DFT results

Boltzmann transport in two models of scattering (r2SCAN's bands fitted to HSE06's, with spin-orbit coupling) run on Bi4Te3Se3 [R3m, No. 160], temperature: 600, bands: hse06, doping: 19 finished: two-signed Seebeck coefficient S (T = 600 K) = 0.0 uV/K